Computed values

Crystal	Symmetry	Method	Energy of the next band above the CBM at the same k-point, relative to the CBM [eV]	Smallest separation ΔE_min to the next band for near-edge hole states [eV]	Smallest principal effective mass of holes [m₀]	Hole effective mass in the heaviest direction [m₀]	Energy separation between the VBM and the opposite-spin valence band edge [eV]	Energy separation to the next band at the valence band maximum [eV]
Ga4GeSb2Se	#82	r²SCAN	1.15	0.00	0.33	0.43	0.00	0.00